Computed values

Calculations on Sr₃FeSbO₇ (space group I4mm) with r²SCAN+U yield a B/G of 1.72, a longitudinal wave velocity of 6.17 km s⁻¹, a shear wave velocity of 3.53 km s⁻¹, a mean sound velocity v_m of 3.92 km s⁻¹, a characteristic Debye temperature Θ of 488 K and a κ_ph,min of 1.3 W m⁻¹ K⁻¹.